Computed values

With r2SCAN+rVV10, we obtain for Ag1 Ga5 O8 in F-43m, No. 216 a compression modulus of 185 GPa.
With GGA-PBEsol, we obtain for Al1 Co1 V1 in Cmcm, No. 63 a compression modulus of 195 GPa.
Calculations on ScGaO3 in C2/m with r²SCAN yield a compression modulus of 160 GPa.
With r²SCAN, we obtain for Co1 Ge3 Hf3 in C2/m, No. 12 a compression modulus of 154 GPa.
Calculations on C2 La1 O6 Tl1 in C2/c, No. 15 with r2SCAN+rVV10 yield a compression modulus of 57 GPa.
Calculations on Mo1 Zn6 in Fm-3m, No. 225 with r²SCAN yield a compression modulus of 109 GPa.
Calculations on Ba3 Cl1 In1 Se4 in I4/mcm, No. 140 with r2SCAN+rVV10 yield a compression modulus of 39 GPa.
With r²SCAN, we obtain for Tb2 Tl1 in Pmmn, No. 59 a compression modulus of 58 GPa.
With r²SCAN, we obtain for Cs2Mo9Te10 in R-3 a compression modulus of 27 GPa.
With r²SCAN, we obtain for ordered ScSe0.75S0.25 in P-3m1, No. 164 a compression modulus of 94 GPa.
Calculations on Pd7 Sb2 Sn1 in I4/mmm, No. 139 with r²SCAN yield a compression modulus of 144 GPa.
Calculations on Ag2 As2 Ba1 Mn1 O8 in P-3, No. 147 with r2SCAN+rVV10 yield a compression modulus of 91 GPa.
With r²SCAN, we obtain for Ag2 Li1 P1 S4 in I-42m, No. 121 a compression modulus of 47 GPa.
With r²SCAN, we obtain for Na3POS3 (sodium trithiophosphate) in Cmc21, No. 36 a compression modulus of 30 GPa.
With r²SCAN, we obtain for Cs2 O3 Pb1 in Cmcm, No. 63 a compression modulus of 42 GPa.
Calculations on Nb2 Tc1 Zr1 in Immm, No. 71 with r²SCAN yield a compression modulus of 177 GPa.
With r²SCAN, we obtain for Fe31 Pd32 Si1 in I4/mmm, No. 139 a compression modulus of 178 GPa.
With r2SCAN+rVV10, we obtain for La8 P4 S3 in C2/m, No. 12 a compression modulus of 73 GPa.
With r2SCAN+rVV10, we obtain for Cr1 Ge2 Sc1 in Pbam, No. 55 a compression modulus of 99 GPa.
Calculations on Cu4Be in I4/mmm with r²SCAN yield a compression modulus of 160 GPa.
Calculations on Ir2 Mo1 O24 Sr7 Ti6 in P1, No. 1 with r²SCAN yield a compression modulus of 164 GPa.
With r²SCAN, we obtain for Ag4TeO5 in C2/c a compression modulus of 66 GPa.
Calculations on C2 Mo3 in R-3c, No. 167 with r²SCAN yield a compression modulus of 312 GPa.
Calculations on Zr2TcCu in Fm-3m with r²SCAN yield a compression modulus of 153 GPa.